First-principles data

compound, space group, system, functional, result
ε-NiIn, P6/mmm, "(0001) surface, slab: large", RPBE, adsorption energy of H by RPBE -0.69 eV
Cs2KGaSb2, Ibam, -, r2SCAN+rVV10, volume 40.2 Å³ per atom
tetragonal InNaGeSe4, "I-4, tetragonal", -, HSE06 hybrid DFT, calculated band gap 2.69 eV
MgTaCN, P4/mmm, -, r2SCAN meta-GGA, density 9.09 g/cm³; energy above competing phases 128 meV/atom; cohesive energy 6.29 eV/atom; states at Fermi level 0.06 per eV per atom